DFT results

Calculations on CaAsS3 (R-3) (constrained to the CaPS3 lattice) with r2SCAN+D3(BJ) yield an electron effective mass m* of 0.74 m0.